Calculated properties

1. antiparallel bilayer of PtSe2 on GaSe midway between AbbA BaC and AbbA CbA stacking, stacking listed bottom to top, anions in uppercase, layers strained to a common in-plane lattice constant: optB86b-vdW (remark: not checked against measurements; sensitive to the choice of valence shells) stacking energy relative to AbbA BaC 13.82 meV per unit cell, van der Waals gap (distance between facing atomic planes) 3.202 Å
2. antiparallel bilayer of CdI2-type CaCl2 on InSe midway between AbbA BaC and AbbA CbA stacking, stacking listed bottom to top, anions in uppercase, layers strained to a common in-plane lattice constant: DFT-LDA (remark: not checked against measurements) stacking energy relative to AbbA BaC 19.96 meV per unit cell, van der Waals gap (distance between facing atomic planes) 3.055 Å, electrostatic potential step Δφ across the slab (vacuum above minus below) 100.5 mV